Simulation summary

r²SCAN predicts that an H atom (neighbours Ga at 1.58 Å (which has 4 O), In at 2.26 Å (4 O); nearest O at 2.52 and 2.57 Å) at an O vacancy holding two H (charge +2; as one H on metal and a hydroxyl; the missing O was bonded to 2 In and 2 Ga; nearest metals Ga at 1.9 Å, Ga at 2.4 Å, In at 2.5 Å, In at 3.0 Å and In at 3.4 Å) in amorphous In-Ga-Zn-O (In:Ga:Zn = 2:3:1) (remark: such values missed their lab check, which had only other elements; a learned potential made the glass) has a ²H quadrupole coupling constant C_Q of 0.073 MHz and a η_Q of 0.11. LAK on r2SCAN geometries gives an H atom (neighbours Zn at 1.64 Å (which has 3 O), Zn at 1.71 Å (2 O); nearest O at 2.62 and 2.63 Å) at an O vacancy with one H 2.1 Å away (charge -1; as H on metal; the missing O was bonded to 1 In, 1 Ga and 1 Zn; the metals nearest to the vacant site are Zn at 1.5 Å, Ga at 1.6 Å, In at 2.4 Å, Ga at 3.1 Å and Zn at 3.3 Å) in amorphous In-Ga-Zn-O (In:Ga:Zn = 1:3:2) (remark: such values missed their lab check, which had only other elements; a learned potential made the glass; the structure isn't a minimum in HSE06; metals trap two of the electrons, and in HSE06 such forms are almost never as stable as charge +1) a ²H quadrupole coupling constant C_Q of 0.090 MHz and a η_Q of 0.07. LAK on r2SCAN geometries predicts that an H atom (neighbours In at 1.90 Å (which has 5 O), In at 2.00 Å (3 O); nearest O at 2.58 and 2.67 Å) at an O vacancy with one H 2.1 Å away (charge -1; as H on metal; the missing O was bonded to 3 In and 1 Zn; the metals nearest to the vacant site are In at 1.6 Å, In at 1.8 Å, Zn at 2.4 Å, In at 2.8 Å and In at 3.5 Å) in amorphous In-Ga-Zn oxide (In:Ga:Zn = 10:1:1) (remark: such values missed their lab check, which had only other elements; a learned potential made the glass; it may ionize in a larger cell; metals trap two of the electrons, and in HSE06 such forms are almost never as stable as charge +1) has a ²H quadrupole coupling constant C_Q of 0.058 MHz and a η_Q of 0.16. r²SCAN predicts that an H atom (neighbours Ga at 1.55 Å (which has 3 O); nearest O at 2.48 and 2.59 Å) at an O vacancy holding one H (charge +1; as H on metal; the missing O was bonded to 3 Ga; nearest metals Ga at 1.6 Å, Ga at 2.0 Å, Ga at 3.0 Å, Ga at 3.1 Å and Zn at 3.3 Å) in amorphous Ga-Zn oxide (Ga:Zn = 5:1) (remark: such values missed their lab check, which had only other elements; a learned potential made the glass; includes a lasting rearrangement of the glass) has a ²H quadrupole coupling constant C_Q of 0.075 MHz and a η_Q of 0.17. HSE06 on r2SCAN geometries gives an H atom (neighbours Zn at 1.80 Å (which has 3 O), In at 1.92 Å (4 O), Zn at 2.15 Å (4 O); nearest O at 2.60 and 2.73 Å) at an O vacancy holding one H (charge -1; as H on metal; the missing O was bonded to 2 In and 2 Zn; nearest metals Zn at 1.8 Å, In at 1.8 Å, Zn at 2.3 Å, In at 2.3 Å and Zn at 3.3 Å) in amorphous In-Zn oxide (In:Zn = 2:1) (remark: such values missed their lab check, which had only other elements; a learned potential made the glass; the structure isn't a minimum in HSE06; it may ionize in a larger cell; metals trap two of the electrons, and in HSE06 such forms are almost never as stable as charge +1) a ²H quadrupole coupling constant C_Q of 0.051 MHz and a η_Q of 0.44. r²SCAN gives an H atom (of a hydroxyl; nearest O at 1.011 and 1.61 Å; its O has Ga at 1.89 Å (which has 4 O), Zn at 2.01 Å (4 O), Zn at 2.25 Å (4 O)) at interstitial H (charge +1; as a hydroxyl; nearest metals Ga at 2.3 Å, Zn at 2.4 Å, Zn at 2.5 Å, Ga at 2.7 Å and Ga at 2.8 Å) in Ga-Zn-O in the amorphous phase (Ga:Zn at. ratio 1:1) (remark: such values missed their lab check, which had only other elements; a learned potential made the glass) a ²H quadrupole coupling constant C_Q of 0.167 MHz and a η_Q of 0.09. HSE06 on r2SCAN geometries gives an H atom (neighbours Zn at 1.53 Å (which has 2 O); nearest O at 2.73 and 3.01 Å) at an O vacancy with one H 2.4 Å away (charge -1; as H on metal; the missing O was bonded to 1 Ga and 3 Zn; the metals nearest to the vacant site are Zn at 1.6 Å, Ga at 1.8 Å, Zn at 2.0 Å, Zn at 2.5 Å and Zn at 3.5 Å) in Ga-Zn-O in the amorphous phase (Ga:Zn at. ratio 1:2) (remark: such values missed their lab check, which had only other elements; a learned potential made the glass; metals trap two of the electrons, and in HSE06 such forms are almost never as stable as charge +1) a ²H quadrupole coupling constant C_Q of 0.077 MHz and a η_Q of 0.03. r²SCAN gives an H atom (of a hydroxyl; nearest O at 0.982 and 1.97 Å; its O has Ga at 1.99 Å (which has 6 O), In at 2.21 Å (5 O), In at 2.51 Å (6 O)) at interstitial H (charge +1; as a hydroxyl; nearest metals Ga at 2.4 Å, In at 2.6 Å, In at 2.7 Å, Zn at 2.8 Å and In at 3.0 Å) in amorphous In-Ga-Zn-O (In:Ga:Zn = 3:1:1) (remark: such values missed their lab check, which had only other elements; a learned potential made the glass) a ²H quadrupole coupling constant C_Q of 0.242 MHz and a η_Q of 0.10.